{"compound": "half-Heusler TiCoAs", "space_group": "F-43m, cubic", "method": "r²SCAN", "formation energy [eV per atom]": -0.86}
{"compound": "Li2MgGa", "space_group": "F-43m", "method": "r²SCAN", "volume [Å³ per atom]": 17.1}
{"compound": "LuRu2In", "space_group": "Fm-3m, cubic", "method": "r²SCAN", "volume [Å³ per atom]": 17.3}
{"compound": "LiC", "space_group": "R-3m, rhombohedral", "method": "r²SCAN", "net magnetic moment [μB per atom]": 0.00}
{"compound": "KBaCu2As2", "space_group": "P-3m1, trigonal", "system": "wavelength: 633, thickness: 10", "method": "r2SCAN, from the optical spectrum", "plasma energy of the free electrons [eV]": 3.36}
{"compound": "YNbB4", "space_group": "P6/mmm, hexagonal", "method": "r2SCAN, harmonic", "lowest optical phonon at Γ (negative if imaginary) by r2SCAN [cm⁻¹]": 193, "highest phonon at Γ without the LO shift by r2SCAN [cm⁻¹]": 755, "lowest phonon among the waves that double the cell (negative if imaginary) by r2SCAN [cm⁻¹]": 125, "most imaginary phonon (negative, or 0 if there is none) by r2SCAN [cm⁻¹]": 0, "top of the phonon spectrum by r2SCAN [cm⁻¹]": 776, "mean phonon frequency by r2SCAN [cm⁻¹]": 472}
{"compound": "YAs2O4Cl", "space_group": "Amm2, orthorhombic", "method": "r2SCAN+rVV10", "net magnetic moment [μB per atom]": 0.00}
{"compound": "Pb2TeI2", "space_group": "R-3m, rhombohedral", "system": "carriers: electrons", "method": "a calculation of masses (PBEsol's bands fitted to HSE06's, with spin-orbit coupling)", "electron mass in HSE06, in the lightest direction [mₑ]": 0.13, "electron mass in HSE06, in the heaviest direction [mₑ]": 2.04, "density-of-states mass of the electrons in HSE06 [mₑ]": 0.28, "assured density-of-states mass of the electrons in HSE06 [mₑ]": 0.28, "complexity factor of the electrons in HSE06": 1.8, "assured complexity factor of the electrons in HSE06": 1.8}